Compound, Symmetry, Case, Method, Substitution energy E_sub [eV]
CdHgS4Zn2, P-42m, "point defect Au_{Zn}, 1 out of 8", PET-OMat-S (machine-learned potential), 2.28